DFT results

According to r²SCAN, neutral Th_In in Th₂Pd₂In [P4/mbm] (30-atom cell, from the pure elements) has a defect formation energy of 1.83 eV. At the optB88-vdW level, neutral V_N in Zr₃N₂ [R-3c] (30-atom cell, Zr-rich) (remark: doubtful: it includes the strain energy of another functional's geometry) shows a defect formation energy of 0.07 eV. At the r²SCAN+rVV10 level, a neutral O vacancy (site 4 of 4) in CdSn3O4 [P21/m] (32-atom cell, from the pure elements) shows a defect formation energy of 4.18 eV. According to LDA, neutral Oᵢ in Na₂AgCl₃ [I4/mmm] (30-atom cell, from the pure elements) (remark: doubtful: it includes the strain energy of another functional's geometry) has a defect formation energy of 0.69 eV. According to r²SCAN+D3(BJ), neutral Hg_Ca in Ca₂HgBr₆ [C2/m] (27-atom cell, from the pure elements) has a defect formation energy of 5.43 eV. According to HSE, neutral Mn_Fe in MnFeB₂ [Amm2] (24-atom cell, from the pure elements) (remark: doubtful: it includes the strain energy of another functional's geometry) has a defect formation energy of 0.30 eV. According to r²SCAN, neutral V_In (next to 1 In and 3 Te) in InGaSTe [Pm] (32-atom cell, from the pure elements) (remark: doubtful: it includes the strain energy of another functional's geometry) has a defect formation energy of 2.51 eV. At the r²SCAN level, neutral V_Sr (site 3 of 3) in Sr₃Ga₃N₅ [P-1] (44-atom cell, from the pure elements) shows a defect formation energy of 5.07 eV. At the HSE level, neutral Taᵢ in TaNb₅C₃ [R3] (36-atom cell, from the pure elements) (remark: doubtful: it includes the strain energy of another functional's geometry) shows a defect formation energy of 7.08 eV. At the HSE level, neutral V_Hf (site 3 of 3) in Hf₆TiC₇ [R-3m] (42-atom cell, from the pure elements) (remark: doubtful: it includes the strain energy of another functional's geometry) shows a defect formation energy of 11.04 eV. According to r²SCAN, a neutral Ta vacancy (site 2 of 3) in Ta10Ga6C [P-31m] (34-atom cell, from the pure elements) has a defect formation energy of 1.77 eV. At the GGA-PBEsol level, a neutral Pt vacancy (next to 4 Ag and 8 Pt) in HfPt6Ag [P4/mmm] (32-atom cell, from the pure elements) shows a defect formation energy of 1.70 eV. According to HSE, neutral Oᵢ in CaPbSn₂O₆ [Amm2] (30-atom cell, from the pure elements) has a defect formation energy of 1.00 eV. According to GGA-PBEsol, neutral Mn_Fe in MnFeNi₂ [P4/mmm] (32-atom cell, from the pure elements) has a defect formation energy of -0.22 eV. According to HSE, neutral antisite beryllium on the silver sublattice in BeAgVO4 [#82] (35-atom cell, from the pure elements) (remark: doubtful: it includes the strain energy of another functional's geometry) has a defect formation energy of -0.35 eV. At the GGA-PBEsol level, neutral V_C (site 1 of 3) in Zr₈C₄O [P-4m2] (26-atom cell, from the pure elements) shows a defect formation energy of 2.12 eV.